Within PBE, tetragonal ordered Hf0.5Zr0.5O2 (P-4m2) (+0.5% equibiaxial strain in (110)) is found to have a V/N of 11.5 A^3/atom.
Within LDA, orthorhombic TaVS5 (Pmm2) (at 6 GPa) is found to have a density of states within about 0.4 eV of the Fermi energy of 0.584 states/eV per atom and a largest on-site spin moment of 0.000 μ_B.
wurtzite GaP (P6_3mc) (+1.5% axial strain along [1-100] at fixed cross-section) was studied in WC, where its electron effective mass equals 0.17 mₑ. In experiments on unstrained GaP (zincblende, F-43m), the electron mass is 0.35 m_e.
Within LDA, rhombohedral ordered Sn0.2Si0.8 (R-3m) is found to have a V/N of 22.0 A^3/atom.
Within PBE, WTa3N4 (P2/m) (on the lattice of WMo3N4) is found to have an average nearest-neighbor distance of 2.178 Å and an average nearest-neighbor distance at the 6-coordinate Ta site of 2.187 Å.
Sc2InAl3Mg3O12 (Cm) (+1% biaxial strain in the (001) plane) was studied in PBEsol, where its strain energy per atom equals 1.791 meV atom⁻¹ and its avg. in-plane stress (+ = tension) equals 2.811 GPa.
Within r2SCAN, orthorhombic AgAuO (Cmme) is found to have a formation energy per atom of -0.12 eV per atom.
Within Stillinger-Weber (force field), Hg3SSeTe (P3m1) is found to have a V/N of 28.7 A^3/atom.
PdNi (Pmmn) was studied in EAM (force field), where its V/N equals 13.1 A^3/atom.
Within PBEsol, Cs2YAsSe (P-6m2) (+2.4% uniaxial strain along [11-20], other dimensions held) is found to have a lowest optical-branch frequency at the BZ center (negative for an imaginary mode) of -30.44 cm^-1.
PbSb2O6-type CaSb2O6 (+2.25% axial strain in the [1-100] direction) was studied in HSE06@PBE, where its calculated minimum direct band gap equals 4.723 eV.
tetragonal Sr2SbNbO6 (I4/m) was studied in PBEsol, where its V/N equals 14.1 A^3/atom.
Within LDA, chalcopyrite AgAlTe2 (+2.25% equibiaxial strain in (001)) is found to have an electron effective mass of 0.08 mₑ.
hexagonal Nb4VSe8 (P6_3/mmc) was studied in r2SCAN, where its calculated energy band gap equals 0.00 eV.
BN (P-6m2) (started as P-6m2) was studied in PET-OMat-S (machine-learned potential) (remark: doubtful: it includes the strain energy of another functional's geometry), where its formation energy per atom equals -1.32 eV per atom. Measurements on BN (phase not stated) find a formation enthalpy of -254.4 kJ/mol (298 K).
Within GW (G0W0 from PBE), rock-salt RbCl (Fm-3m) is found to have a calculated energy band gap of 7.84 eV. As measured, it has a band gap of 8.3 eV.